Computed values

C-type yttrium oxide, Fe at the Y position, charge +1, spin 2, on the Y site with 6 O at a mean 2.28 Å, about Ci symmetry, nucleus: O with 1 Fe at 1.94 Å and 3 Y at 2.39 to 2.42 Å, 1.94 Å from the atom with the most spin, mean of 2 alike by PBEsol on HSE06 geometries -> ¹⁷O isotropic hyperfine coupling constant -3.39 MHz, anisotropic part b of the ¹⁷O hyperfine interaction (A∥ = a_iso + 2b) 2.72 MHz, ¹⁷O quadrupole coupling constant -4.38 MHz, Voronoi spin population of the atom 0.088 electrons
bare Ir(111) surface, C atom (bonded to H, 2 C and Ru; C-C 1.42 to 1.44 Å, C-Ru 2.24 Å; one of 5 alike) of intact adsorbed RuCp2, coverage 0.98 per nm² by RPBE ΔSCF on r2SCAN+rVV10 geometries (remark: not checked against measurements; partly dissociated, with a bond stretched by over 18%; at best metastable, as a reacted form is lower; a charge-transfer final state, so the main line may lie higher) -> C 1s core-level shift relative to C bonded to H, 2 C and Ru in gas-phase RuCp2 (adsorbate-free surface's work function added) -0.10 eV